Within DFT (r2SCAN), palladium ditelluride (space group No. 186) is found to have a center of gravity of the occupied Pd d-projected DOS of -4.04 eV.